Simulation summary

Within r2SCAN+rVV10, OH adsorbed on amorphous Si2N2O with 1.7 NH2, 3.4 OH and 3.4 NH per nm² (coverage 0.85 per nm², intact) (remark: not checked against measurements; one small patch, and a learned potential made the glass; the surface is metastable, as it has a lower form; a bond of the surface opens) is found to have a ΔE_ads (negative means binding) of -2.49 eV. The etch step Cl2(g) → 2 Cl (each on 3 Ru) (Cl2 breaking its Cl-Cl bond) on bare Ru(0001) (1.01 nm² cell) was studied in rev-vdW-DF2//r2SCAN+rVV10 (remark: not checked against measurements), where its E(product) − E(separated reactants) equals -5.12 eV. the exit-channel complex of the gas-phase MoF5 + Zn(C2H5)2 → Mo(C2H5)F4 + Zn(C2H5)F ligand exchange (doublet) was studied in ωB97X-D3(BJ), where its length of the Mo–F bond that is cleaved in the reaction equals 2.04 Å, its Mayer bond order (MBO) of the Mo–F bond cleaved during the reaction equals 0.53, its length of the Zn–C bond that is cleaved in the reaction equals 4.04 Å, its Mayer bond order (MBO) of the Zn–C bond cleaved during the reaction equals 0.00, its Mo–C distance (bond formed in the reaction) equals 2.06 Å and its molybdenum-carbon bond order from Mayer analysis for the bond that the reaction forms equals 1.16. A P_O center in ZnO (zinc oxide) (charge -1, no free-carrier scattering, 1e20 defects/cm³) was studied in r2SCAN + T-matrix and Boltzmann transport (remark: this method missed its lab check on dopants that give free carriers; the defect's scattering is probably a little low; the change in the bonds probably reaches beyond the atoms calculated; the longest shear waves are probably too slow), where its average inverse relaxation time for phonon-defect scattering at 0.5 THz (force-constant change ΔK only) equals 0.035 ns⁻¹ and its average inverse relaxation time for phonon-defect scattering at 1 THz (force-constant change ΔK only) equals 0.56 ns⁻¹.